Q: What does r²SCAN give for monoclinic Hf5Rh4Au2Sn6 (space group #8)?
A: The ρ_calc is 10.58 g/cm³, the cohesive energy is 5.29 eV atom⁻¹ and the N(EF) is 0.666 per eV per atom.

Task: estimate the r²SCAN result for Tm5Al3 (space group I4/mcm).
Answer: ρ_calc 7.78 g/cm³, E_hull (compound itself excluded from the hull) 14 meV per atom and N(EF) 0.71 per eV per atom

Task: estimate the r²SCAN+D3 result for orthorhombic GdSeS (space group #64).
Answer: ρ_calc 6.11 g/cm³ and E_hull (compound itself excluded from the hull) 101 meV per atom

Q: What does r²SCAN+rVV10 give for triclinic Hg3Ga2Br8 (space group #2)?
A: The ρ_calc is 5.77 g/cm³, the E_hull (compound itself excluded from the hull) is 0 meV per atom and the cohesive energy is 2.29 eV atom⁻¹.

Task: estimate the PBEsol result for tetragonal Lu2Co9Pt7 (space group #139).
Answer: ρ_calc 15.45 g/cm³ and N(EF) 0.97 per eV per atom

Q: What does r²SCAN+U give for tetragonal KPdCrF6 (space group #129)?
A: The ρ_calc is 3.83 g/cm³ and the E_hull (compound itself excluded from the hull) is 36 meV per atom.

Task: estimate the r²SCAN+D4 result for monoclinic P2BrCl7 (space group #4).
Answer: ρ_calc 2.21 g/cm³ and E_hull (compound itself excluded from the hull) 26 meV per atom

Q: What does PBE give for tetragonal KPrTe4 (space group #125)?
A: The ρ_calc is 5.23 g/cm³ and the E_hull (compound itself excluded from the hull) is 11 meV per atom.

Q: What does r²SCAN give for α-NaFeO2 (space group #166)?
A: The ρ_calc is 4.37 g/cm³, the E_hull (compound itself excluded from the hull) is 53 meV per atom and the cohesive energy is 4.60 eV atom⁻¹.
Experiment gives NaFeO2 (phase not stated) a density of 4.05 g/cm³.

Q: What does r²SCAN give for tetragonal LaFe2P4 (space group #139)?
A: The ρ_calc is 5.43 g/cm³, the E_hull (compound itself excluded from the hull) is 155 meV per atom, the cohesive energy is 4.51 eV atom⁻¹ and the N(EF) is 0.58 per eV per atom.

Q: What does r²SCAN give for triclinic Pb2HgWO6 (space group #2)?
A: The ρ_calc is 7.85 g/cm³, the E_hull (compound itself excluded from the hull) is -3 meV per atom and the cohesive energy is 4.70 eV atom⁻¹.

Task: estimate the r²SCAN+rVV10 result for tetragonal KMn2PTe (space group #107).
Answer: ρ_calc 4.12 g/cm³, E_hull (compound itself excluded from the hull) 66 meV per atom and cohesive energy 3.54 eV atom⁻¹